{"formula": "bare WC(0001), ending in W", "case": "ordered monolayer of the phosphonic acid C10H6F17O3P (R-PO(OH)2 → RPO3H* + ½ H2, R = 1H,1H,2H,2H-perfluorodecyl)", "xc": "optB88-vdW on rev-vdW-DF2 geometries", "remark": "this kind of calculation missed its lab check", "packing density with the lowest energy per molecule (out of 2.28, 2.73 and 3.42) [molecules/nm²]": 3.42}
{"formula": "diamond(111) surface whose top C atoms each carry one H", "case": "ordered monolayer of the alkene C8H8 (C-H* + R-CH=CH2 → C-CH2CH2R*, R = phenyl)", "xc": "BEEF-vdW on rev-vdW-DF2 geometries", "remark": "this kind of calculation missed its lab check", "packing density with the lowest energy per molecule (out of 3.65, 4.56 and 5.21) [molecules/nm²]": 4.56}
{"formula": "bare (10-10) surface of GaN", "case": "ordered monolayer of the sulfonic acid C4H10O3S (R-SO3H → RSO3* + H*, R = butyl, H* on a surface anion)", "xc": "BEEF-vdW on rev-vdW-DF2 geometries", "remark": "this kind of calculation missed its lab check", "packing density with the lowest energy per molecule (out of 2.43, 3.04 and 4.06) [molecules/nm²]": 3.04}
{"formula": "bare (110)-oriented tantalum surface", "case": "ordered monolayer of the sulfonic acid C18H38O3S (R-SO3H → RSO3* + ½ H2, R = octadecyl)", "xc": "BEEF-vdW on rev-vdW-DF2 geometries", "remark": "this kind of calculation missed its lab check", "packing density with the lowest energy per molecule (out of 3.72, 4.35 and 5.21) [molecules/nm²]": 3.72}
{"formula": "bare AlN(10-10)", "case": "ordered monolayer of the carboxylic acid C19H38O2 (R-COOH → RCOO* + H*, R = octadecyl, H* on a surface anion)", "xc": "r²SCAN+rVV10 on rev-vdW-DF2 geometries", "remark": "this kind of calculation missed its lab check", "packing density with the lowest energy per molecule (out of 2.59, 3.24 and 4.32) [molecules/nm²]": 3.24}
{"formula": "bare β-Ga2O3(010)", "case": "ordered monolayer of the alcohol C4H10O (R-OH → RO* + H*, R = butyl, H* on a surface anion)", "xc": "r²SCAN+rVV10 on rev-vdW-DF2 geometries", "remark": "this kind of calculation missed its lab check; at one density or more, includes a rearrangement of the surface", "packing density with the lowest energy per molecule (out of 1.46, 2.91 and 4.37) [molecules/nm²]": 1.46}
{"formula": "bare tetragonal SrTiO3(001), TiO2-ended", "case": "ordered monolayer of the amine C18H39N (R-NH2 → RNH2*, R = octadecyl)", "xc": "rev-vdW-DF2", "remark": "this kind of calculation missed its lab check", "packing density with the lowest energy per molecule (out of 3.3 and 4.95) [molecules/nm²]": 3.30}
{"formula": "bare (110) surface of RuO₂", "case": "ordered monolayer of the phosphonic acid C8H19O3P (R-PO(OH)2 → RPO3H* + H*, R = octyl, H* on a surface anion)", "xc": "rev-vdW-DF2", "remark": "this kind of calculation missed its lab check; r2SCAN+rVV10's magnetism here may be an artefact; at one density or more, not every molecule is bonded to the surface; at one density or more, protons moved, so the layer isn't quite the equation's product; at one density or more, without spin, though the layer may be magnetic", "packing density with the lowest energy per molecule (out of 2.55, 3.4 and 5.1) [molecules/nm²]": 2.55}
{"formula": "bare rutile SnO2(110)", "case": "ordered monolayer of the phosphonic acid C11H25O4P (R-PO(OH)2 → RPO3H* + H*, R = 11-hydroxyundecyl, H* on a surface anion)", "xc": "rev-vdW-DF2", "remark": "this kind of calculation missed its lab check; sensitive to the slab's thickness; at one density or more, not every molecule is bonded to the surface; at one density or more, a proton has passed between the heads, so the equation gives their average form; at one density or more, protons moved, so the layer isn't quite the equation's product", "packing density with the lowest energy per molecule (out of 2.33, 3.11 and 4.66) [molecules/nm²]": 2.33}
{"formula": "bare θ-TaN(0001), ending in Ta", "case": "ordered monolayer of the phosphonic acid C18H39O3P (R-PO(OH)2 → RPO3H* + ½ H2, R = octadecyl)", "xc": "optB88-vdW on rev-vdW-DF2 geometries", "remark": "this kind of calculation missed its lab check; at one density or more, a head's P has sunk onto the metal, so it's no plain phosphonate; at one density or more, a packing that reacted further is lower, so the layer may not last; at one density or more, a proton has passed between the heads, so the equation gives their average form", "packing density with the lowest energy per molecule (out of 3.36, 3.84 and 4.48) [molecules/nm²]": 3.84}
{"formula": "bare (0001)-oriented cobalt surface", "case": "ordered monolayer of the phosphonic acid C6H6F9O3P (R-PO(OH)2 → RPO3H* + ½ H2, R = 1H,1H,2H,2H-perfluorohexyl)", "xc": "rev-vdW-DF2", "remark": "this kind of calculation missed its lab check", "packing density with the lowest energy per molecule (out of 2.72, 3.17 and 3.81) [molecules/nm²]": 3.81}
{"formula": "ZrO₂(-111) (monoclinic, clean surface)", "case": "ordered monolayer of the carboxylic acid C7H5F9O2 (R-COOH → RCOO* + H*, R = 1H,1H,2H,2H-perfluorohexyl, H* on a surface anion)", "xc": "rev-vdW-DF2", "remark": "this kind of calculation missed its lab check", "packing density with the lowest energy per molecule (out of 2.25 and 3.38) [molecules/nm²]": 2.25}
{"formula": "bare (100) surface of ZrN", "case": "ordered monolayer of the thiol C10H5F17S (R-SH → RS* + ½ H2, R = 1H,1H,2H,2H-perfluorodecyl)", "xc": "BEEF-vdW on rev-vdW-DF2 geometries", "remark": "this kind of calculation missed its lab check", "packing density with the lowest energy per molecule (out of 2.73, 3.18 and 3.82) [molecules/nm²]": 2.73}
{"formula": "4H-SiC(0001), with one OH on each top Si atom", "case": "ordered monolayer of the aminosilane C12H29NSi (O-H* + R-SiMe2(NMe2) → O-SiMe2R* + HNMe2, R = octyl)", "xc": "rev-vdW-DF2", "remark": "this kind of calculation missed its lab check; on the hexagonally stacked one of this polytype's two terraces", "packing density with the lowest energy per molecule (out of 2.04, 2.44 and 3.05) [molecules/nm²]": 2.04}
{"formula": "bare (110) surface of RuAl", "case": "ordered monolayer of the phosphonic acid C12H24F3O3P (R-PO(OH)2 → RPO3H* + ½ H2, R = 12,12,12-trifluorododecyl)", "xc": "r²SCAN+rVV10 on rev-vdW-DF2 geometries", "remark": "this kind of calculation missed its lab check; r2SCAN+rVV10's magnetism here may be an artefact", "packing density with the lowest energy per molecule (out of 3.19 and 3.99) [molecules/nm²]": 3.19}
{"formula": "bare (110) surface of NiAl", "case": "ordered monolayer of the amine C8H19N (R-NH2 → RNH2*, R = octyl)", "xc": "r²SCAN+rVV10 on rev-vdW-DF2 geometries", "remark": "this kind of calculation missed its lab check", "packing density with the lowest energy per molecule (out of 3.46 and 4.33) [molecules/nm²]": 3.46}
{"formula": "bare (111)-oriented gold surface", "case": "ordered monolayer of the alkyne C8H6 (R-C≡CH → RCC* + ½ H2, R = phenyl)", "xc": "optB88-vdW on rev-vdW-DF2 geometries", "remark": "this kind of calculation missed its lab check; without the herringbone reconstruction", "packing density with the lowest energy per molecule (out of 3.43, 3.92 and 4.58) [molecules/nm²]": 4.58}
{"formula": "β-Mo₂N, clean (001) surface", "case": "ordered monolayer of the thiol C12H26S (R-SH → RS* + ½ H2, R = dodecyl)", "xc": "rev-vdW-DF2", "remark": "this kind of calculation missed its lab check; r2SCAN+rVV10's magnetism here may be an artefact", "packing density with the lowest energy per molecule (out of 3.69 and 5.54) [molecules/nm²]": 3.69}
{"formula": "(111)-oriented germanium passivated with one hydrogen atom on each topmost atom", "case": "ordered monolayer of the alkene C6H12 (Ge-H* + R-CH=CH2 → Ge-CH2CH2R*, R = butyl)", "xc": "optB88-vdW on rev-vdW-DF2 geometries", "remark": "this kind of calculation missed its lab check", "packing density with the lowest energy per molecule (out of 3.61 and 4.81) [molecules/nm²]": 4.81}
{"formula": "bare rutile TiO₂(110)", "case": "ordered monolayer of the phosphonic acid C10H6F17O3P (R-PO(OH)2 → RPO3H* + H*, R = 1H,1H,2H,2H-perfluorodecyl, H* on a surface anion)", "xc": "optB88-vdW on rev-vdW-DF2 geometries", "remark": "this kind of calculation missed its lab check; sensitive to the slab's thickness", "packing density with the lowest energy per molecule (out of 2.09, 2.61 and 3.49) [molecules/nm²]": 2.09}
{"formula": "clean alpha-Al₂O₃ (1-102)", "case": "ordered monolayer of the amine C12H27N (R-NH2 → RNH2*, R = dodecyl)", "xc": "optB88-vdW on rev-vdW-DF2 geometries", "remark": "this kind of calculation missed its lab check", "packing density with the lowest energy per molecule (out of 2.74 and 4.11) [molecules/nm²]": 4.11}
{"formula": "bare rutile GeO₂(110)", "case": "ordered monolayer of the phosphonic acid C12H27O3P (R-PO(OH)2 → RPO3H* + H*, R = dodecyl, H* on a surface anion)", "xc": "r²SCAN+rVV10 on rev-vdW-DF2 geometries", "remark": "this kind of calculation missed its lab check; sensitive to the slab's thickness; at one density or more, not every molecule is bonded to the surface; at one density or more, a proton has passed between the heads, so the equation gives their average form", "packing density with the lowest energy per molecule (out of 2.8, 3.74 and 4.2) [molecules/nm²]": 2.80}